Formula	System	Theory	Remark	Arrhenius parameter Ea for the rate constant from the adsorbed state at 250 °C [eV]	Decadic logarithm of the rate coefficient in s⁻¹ for reaction out of the adsorbed state at 250 °C	log10(k_rev/s⁻¹) at 250 °C	Decadic logarithm of the reaction probability per incident molecule at 250 °C
amorphous SiO₂ with 4.1 OH/nm²	reaction O-H* + Ru(EtCp)2 → O-Ru(EtCp)* + EtCpH (Ru(EtCp)2 = bis(ethylcyclopentadienyl)ruthenium) at a full inhibitor layer of (tert-butyl)(dimethylamino)dimethylsilane (bound by SiMe2(tBu)(NMe2) + H* → SiC6H15* + C2H7N; 2.1 per nm²), 1.45 nm² cell, gas at 10 Pa	transition-state theory on optB88-vdW//r2SCAN+rVV10	not checked against measurements; an unconfirmed saddle; one patch of a glass that a learned potential made; the slab has a lower form; with estimated vibrations	2.28	-10.9	12.9	-19.3